| Compound | Symmetry | Case | Method | Remark | Result |
|---|---|---|---|---|---|
| a-InZnO (In:Zn = 2:1) | - | In atom (neighbours O at 2.10, 2.12, 2.17 and 2.32 Å; H at 1.77 Å; nearest metal In at 2.98 Å; 1.77 Å from the defect) at an O vacancy with one H 2.8 Å away (charge -1; as H on metal; the missing O was bonded to 3 In; the metals nearest to the vacant site are In at 1.4 Å, Zn at 2.0 Å, Zn at 2.4 Å, In at 2.5 Å and Zn at 3.2 Å) | LAK on r²SCAN geometries | such values missed their lab check, which had only other elements; a learned potential made the glass; the structure isn't a minimum in HSE06; it may ionize in a larger cell; metals trap two of the electrons, and in HSE06 such forms are almost never as stable as charge +1 | quadrupole coupling C_Q of ¹¹⁵In -344 MHz; field-gradient asymmetry η 0.04 |
| dissociation of adsorbed CH into C* and H* on Rh(100) | - | - | RPBE//rev-vdW-DF2 | - | activation barrier from the adsorbed reactant 0.73 eV |
| electrically neutral 180° domain boundary in a monolayer of GeS in the SnS structure type | - | at +2% strain along the armchair axis with the other axis held, started on a row with an upper metal, two walls per 10 cells | DFT-LDA | not checked against measurements; the wall may be at a saddle, and functionals differ widely | wall energy (negative if stripes are preferred) 73.14 meV/Å; wall width (from the steepest gradient between rows) 6.1 Å; peak polar displacement between the walls as a share of the uniform layer's 0.99 |
| defect complex of C_O and H near the interface of amorphous SiO2 on amorphous InGaZnO4 | - | in the amorphous InGaZnO4, 1.7 Å away from interface 1 | HSE06 hybrid DFT | one site in one model; this method missed its lab check | isotropic C-13 hyperfine coupling of the atom with the most spin (charge state +2) 71.0 MHz |
| hydroxylated anatase TiO2(001) at a terminal OH coverage of 4.7 nm⁻² | - | N atom (bonded to 2 C and Hf, and to Ti of the surface; one of 2 alike) of intact adsorbed Hf(NMe2)4, adsorbed at an areal density of 0.78/nm² | r²SCAN on r²SCAN+rVV10 geometries | the real surface's full reconstruction is left out; at best metastable, as a reacted form is lower | Bader charge of N (ground state) -1.26 e; Bader charge of N (with the core hole, counting its charge) -1.20 e; adsorbate's gain of Bader electrons with the core hole (which overstates the charge transfer) 0.30 |
| clean NiAl(110) surface | - | ordered monolayer of the alkyne C14H26 (R-C≡CH → RCC* + ½ H2, R = dodecyl), 4.33 × 10¹⁴ molecules/cm², 1 per cell | optB88-vdW on rev-vdW-DF2 geometries | not checked against measurements | reaction energy per molecule (from the uncoated surface and the gas, negative if favourable) -2.48 eV |
| gaseous W(CO)4(PMe3)⁻ | - | doublet, anion of: tetracarbonyl(trimethylphosphine)tungsten | ωB97X-D3(BJ) | - | largest C-W-P angle 177 degrees |
| reaction Ru(dmbd)(CO)3* → Ru(CH3C(CH2)C(CH2)CH2)(CO)3* + H* on Al-terminated RuAl(100) precovered with 22.3 Ru per nm² | - | 1.61 nm² cell, dmbd: 2,3-dimethylbutadiene | harmonic transition-state theory on RPBE//rev-vdW-DF2 | an adsorbed state may be short-lived; it may split as it lands; the search may have missed a lower arrangement of the layer; may be too fast, as any rise to the separated fragments isn't counted | log10 of the forward rate constant in s⁻¹ (200 °C) 10.5; log10 of the forward rate constant in s⁻¹ (300 °C) 11.0; log10 of the forward rate constant in s⁻¹ (400 °C) 11.3 |
| reaction Sc(MeCp)3(g) + SiH4(g) → ScSi(s) + 3 cyclo[C(CH2)CHCHCHCH](g) + 7/2 H2(g) | - | - | optB88-vdW//rev-vdW-DF2 | this method missed its lab check, putting depositions too far uphill | electronic reaction energy 5.49 eV; reaction free energy with each gas at 1 bar (200 °C) 2.03 eV; reaction free energy with each gas at 1 bar (300 °C) 1.43 eV; reaction free energy with each gas at 1 bar (400 °C) 0.82 eV |
| bare Co(0001) surface | - | reaction Br* + H* → HBr (ligand's removal by adsorbed hydrogen; following HBr → Br* + H*), 0.84 nm² surface cell | transition-state theory on r²SCAN+rVV10 | not checked against measurements; a higher saddle may lie on the way; a lower path may exist; the products lie above the transition state | log10 of the rate constant of crossing the barrier in s⁻¹ (100 °C) -15.5; log10 of the rate constant of crossing the barrier in s⁻¹ (200 °C) -9.2; log10 of the rate constant of crossing the barrier in s⁻¹ (300 °C) -5.0; log10 of the rate constant of crossing the barrier in s⁻¹ (400 °C) -2.1 |
| the aqueous oxidation of the Si-H bond of Si(OH)3-H by ClO⁻ | - | 3 further explicit waters, etchant at 1 mol/L, multistep oxidation | ωB97M-V/SMD//B3LYP-D4 | this method missed its lab check | electronic energy of the reactant complex relative to the separated reactants -58.8 kJ/mol; electronic energy of the first transition state relative to the separated reactants (Si-O forms) -42.0 kJ/mol; electronic energy of the intermediate relative to the separated reactants (adduct) -48.2 kJ/mol; electronic energy of the second transition state relative to the separated reactants (H-O forms, Si-H breaks and O-Cl breaks) -0.6 kJ/mol; electronic energy of the product complex relative to the separated reactants -503.9 kJ/mol |
| bixbyite In2O3 | Ia-3 | Co on In's site, on the In site with 6 O neighbours at a mean 2.18 Å, net spin 4 μB at charge 0 and 3 μB at charge -1 | HSE06 + one-dimensional multiphonon theory | the carrier changes its orbital on the way; a real capture probably passes through an excited state; the host also self-traps holes; from an extrapolated curve; other routes probably dominate; such values missed their lab check badly, and real capture can be far faster | direct multiphonon capture cross-section at 300 K (hole capture at charge -1) 1.1e-16 cm²; direct multiphonon capture cross-section at 150 K (hole capture at charge -1) 5.1e-17 cm²; direct multiphonon capture cross-section at 450 K (hole capture at charge -1) 3.7e-16 cm²; direct multiphonon capture coefficient at 300 K (hole capture at charge -1) 5.9e-10 cm³/s; activation energy of the capture cross-section near 300 K (hole capture at charge -1) 0.06 eV |
| a-GaZnO (Ga:Zn = 1:1) | - | O atom (bonded to 1 Ga and 3 Zn; 2.28 Å from the defect) at interstitial H (charge -1; as H on metal; nearest metals Ga at 1.5 Å, Zn at 2.1 Å, Ga at 2.7 Å, Zn at 2.9 Å and Ga at 3.1 Å) | LAK on r²SCAN geometries | such values missed their lab check; a learned potential made the glass; usually not the lowest form at this charge; includes a lasting rearrangement of the glass; the sign means little, as η is near 1 | quadrupole coupling C_Q of ¹⁷O 2.17 MHz |
| Ni2Si | Pnma | dissolved Sc, rich limits set by the pure elements or spontaneous vacancies, ignoring other compounds | optB86b-vdW on r²SCAN geometries | the same calculation in r2SCAN missed its lab check | equilibrium activation energy of diffusion by Ni vacancies, from its most stable site (Ni-rich) 4.17 eV; equilibrium activation energy of diffusion by Ni vacancies, from its most stable site (Si-rich) 1.86 eV |
| MgZn3Se4 | #215 | fluorine interstitial (F(i)), ordered alloy, elemental reference states for all atomic chemical potentials | HSE06 hybrid DFT | a lower state may be missing; not checked against measurements | formation energy with Fermi level in mid gap -2.26 eV; most stable charge with Fermi level in mid gap -1 e; formation energy with Fermi level at valence band top (charge +1) -2.17 eV; formation energy with Fermi level at valence band top (charge -1) -0.94 eV |
| indium(III) arsenide | #216 | strained along the (100) plane normal, no lateral cell relaxation | RPBE | - | true tensile stress (at 18% tensile strain) 8.89 GPa; true tensile stress (at 21% tensile strain) 9.76 GPa; true tensile stress (at 24% tensile strain) 10.4 GPa; true tensile stress (at 27% tensile strain) 11.0 GPa; true tensile stress (at 30% tensile strain) 11.3 GPa; true tensile stress (at 33% tensile strain) 11.5 GPa |
| amorphous In-Ga-Zn oxide (In:Ga:Zn = 4:1:1) | - | O atom (bonded to 4 In; 2.83 Å from the defect) at an O vacancy (charge 0; the missing O was bonded to 3 In and 1 Zn; nearest metals In at 1.9 Å, In at 2.2 Å, Zn at 2.5 Å, In at 2.6 Å and Ga at 3.2 Å) | r2SCAN meta-GGA | not checked against measurements; a learned potential made the glass; with the core hole its sign may differ | initial-state O 1s binding-energy shift (relative to its element's mean in the defect-free film) -0.08 eV; initial-state O 1s binding-energy shift (relative to the same atom without the defect) 0.10 eV |
| interstitial Si near the interface of HfO2/SiO2 on Si(001) | - | 1.7 Å into the amorphous SiO2 from interface 2, the first interface of SiO2 with HfO2, bonded to 2 O at charge +2, bonded to 3 O + 1 Si at charge 0 | HSE06 hybrid DFT | one site in one model; one charge is only metastable; includes a wider rearrangement of the stack; not converged with the cell's size; this method missed its lab check; includes rebonding | mass-weighted displacement ΔQ between the charge states (+2/+1) 6.2 amu^½ Å |
| hydroxylated α-Al2O3(0001), with 5.1 terminal OH and 5.1 bridging OH per nm² | - | surface Al atom (bonded to 3 O, and to Cl of the adsorbate; 1.7 Å below the adsorbate-free surface's top heavy atom) beside reacted BCl3 (split into BCl2 (on O) and Cl (on Al)), coverage 0.73 per nm² | r²SCAN ΔSCF on r²SCAN+rVV10 geometries | its lab check passed, but had no case like this; other products may be lower | core-level Al 2p3/2 binding-energy shift (relative to the substrate's own line) -0.01 eV; initial-state part of the Al 2p3/2 shift (relative to the substrate's own line) -0.26 eV; final-state (screening) part of the Al 2p3/2 shift (relative to the substrate's own line) 0.25 eV |
| HfSiO4 | I41/amd | P on Si's site next to Ti on Hf's site, charge -1, spin 1, about Cs symmetry, nucleus: O with 1 Si at 1.60 Å, 1 Hf at 2.16 Å and 1 Ti at 2.19 Å, 2.19 Å from the atom with the most spin, mean of 2 alike | DD-PBE0 on HSE06 geometries | - | isotropic ¹⁷O hyperfine coupling a 2.23 MHz; axial ¹⁷O hyperfine coupling b (A∥ = a + 2b) 0.48 MHz; quadrupole coupling eQVzz/h of ¹⁷O -2.80 MHz; net spin on the atom (in its Voronoi cell) 0.024 electrons |
| Si0.5Ge0.5(100)-(2×1), with one H on each dimer atom | - | surface Si atom (bonded to 2 Si and Ge, and to In of the adsorbate; level with the adsorbate-free surface's top heavy atom) beside the adsorbed product of the step Si-H* + InMe3 → Si-InMe2* + CH4, coverage 0.82 per nm² | r²SCAN+rVV10 | one random arrangement of the alloy; the product may have lower forms | shortest bond length Si-Si 2.35 Å; longest bond length Si-Si 2.36 Å; bond length Si-Ge 2.48 Å; bond length Si-In (to the adsorbate) 2.61 Å |
| α-cristobalite SiO2(101) with a single-silanol surface concentration of 4.9 × 10¹⁴ cm⁻² | - | reaction O-SiH2(OH)* + H2O → O-SiH(OH)2* + H2 (co-reactant's ligand exchange; following O-H* + SiH2(NEt2)2 → O-SiH2(NEt2)* + HNEt2 and then O-SiH2(NEt2)* + H2O → O-SiH2(OH)* + HNEt2; the grafted Si is bonded to one O of the surface), 1.63 nm² supercell | r²SCAN+rVV10 | this method missed its lab check on barriers; a higher saddle may lie on the way | activation barrier (from the adsorbed state) 1.39 eV; transition-state energy (relative to the separated reactants) 0.62 eV; reverse barrier (from the adsorbed products) 1.96 eV |
| Aurivillius-phase SBT | #36 | chromium interstitial (Cr(i)) | HSE06 hybrid DFT | a lower state may be missing; less sure for a partly filled d or f shell; the host's gap is unsure; this method missed its lab check | transition level above valence band (+5/+4) 1.36 eV; transition level below conduction band (+5/+4) 2.40 eV; transition level above valence band (+4/+3) 1.88 eV; transition level below conduction band (+4/+3) 1.88 eV; transition level above valence band (+3/+2) 2.61 eV; transition level below conduction band (+3/+2) 1.14 eV |
| otherwise H-covered Si(001)-2×1 | - | band of the symmetric Ge-H stretch of GeH2 bonded to two Ge (one mode per cell) at the reacting site after the step Ge2H6(g) → Ge2H5* + H* (at the two atoms of one dimer (bare Si and bare Ge)), 2.4 nm² cell | DFT (PBEsol) | the product may have lower forms | mean length of the stretching bonds 1.540 Å |
| a Si vacancy near the interface of HfO2 on Si(001) | - | 8.5 Å into the Si from interface 2, the lower (001) face of Si against HfO2, at a site bonded to 4 Si | HSE06 hybrid DFT | one site in one model; one charge is only metastable; a nearby site is lower; a lower state of another sort isn't counted; this method missed its lab check | transition level above valence band of Si (+2/+1) -0.23 eV; transition level below conduction band of Si (+2/+1) 1.35 eV; transition level above valence band of amorphous HfO2 (+2/+1) 2.54 eV; transition level below conduction band of amorphous HfO2 (+2/+1) 3.01 eV |
| Si2H6/InP(110) adsorption system with a bare substrate | - | intact molecule, surface coverage 0.68 nm^-2 | HSE06-D3//r²SCAN+rVV10 | the same calculation in r2SCAN+rVV10 missed its lab check | adsorption energy (negative if bound) -0.81 eV |
| a-Al2O3-coated a-SiO2 | - | O atom (bonded to 3 Al at 1.79 to 1.90 Å; 3.4 Å from the defect's centre; 3.8 Å into the amorphous Al2O3 from the other interface) at an O vacancy (charge +2; 4.4 Å into the amorphous Al2O3 from the interface) in a stack | PBEsol ΔSCF on HSE06 geometries | atoms' shifts narrowly missed their lab check; one small model of the interface; includes a wider rearrangement of the stack | core-level O 1s binding-energy shift (relative to the mean line inside the amorphous Al2O3 without the defect) 1.10 eV; initial-state part of the O 1s shift (relative to the mean line inside the amorphous Al2O3 without the defect) 1.19 eV; final-state (screening) part of the O 1s shift (relative to the mean line inside the amorphous Al2O3 without the defect) -0.09 eV |
| gas-phase dissociative ionization e⁻ + Re(NMe2) → Re + NMe2⁺ (rearranged) + 2 e⁻ | - | - | CCSD(T)//ωB97X-D3(BJ) | not checked against measurements | thermochemical threshold energy at 0 K 7.85 eV |
| amorphous 1:3:2 indium-gallium-zinc oxide | - | O atom (neighbours Ga at 1.92 Å (which has 4 O), Ga at 1.97 Å (4 O), In at 2.18 Å (5 O); 2.51 Å from the defect) at an O vacancy (charge +2; the missing O was bonded to 1 In and 2 Ga; nearest metals Ga at 2.3 Å, In at 2.3 Å, Ga at 2.8 Å, Ga at 3.2 Å and Ga at 3.2 Å), 1 eV broadening applied, energy calibrant: measured ZnO peak | r²SCAN with half a core hole | not checked against measurements; a learned potential made the glass | peak cross-section of the O K-edge absorption (1st of 5 peaks) 1.22 Mb; peak cross-section of the O K-edge absorption (2nd of 5 peaks) 0.87 Mb; peak cross-section of the O K-edge absorption (3rd of 5 peaks) 0.85 Mb; peak cross-section of the O K-edge absorption (4th of 5 peaks) 0.69 Mb; peak cross-section of the O K-edge absorption (5th of 5 peaks) 0.71 Mb |
| tungsten (110) (clean starting surface, added oxygen coverage 4.7 nm⁻²) | - | recoil ejection of WO2 from the surface, kick along the outward normal to the group WO2 as a whole with ligands that it shared with its neighbours, which has 10 W-W and 4 O-W bonds to the surface and whose W lies 1.15 Å below the highest atom, 0.85 nm² cell at 0 K | PBEsol on r²SCAN geometries | the same calculation in r2SCAN missed its lab check on differences between elements' cohesive energies | frozen-atom removal energy (to take neutral WO2 far away with every atom frozen) 16.93 eV |
| one Ta atom on free-standing monolayer h-BN with a single B vacancy, at 4% biaxial tension | - | where it lands, in a periodic sheet of 71 atoms | HSE06+rVV10 on r²SCAN+rVV10 geometries | - | highest filled level relative to the vacuum (on the atom's side) -3.65 eV; lowest empty level relative to the vacuum (on the atom's side) -2.02 eV |
| product complex of the gas-phase protolysis ReF6 + (CH3)2NNH2 → Re(CH3N(CH3)NH)F5 + HF | - | in the doublet electronic state | PW6B95-D3(BJ)//ωB97X-D3(BJ) | not checked against measurements; strong spin-orbit coupling is left out | enthalpy at 298 K relative to the separated reactants -140.7 kJ/mol |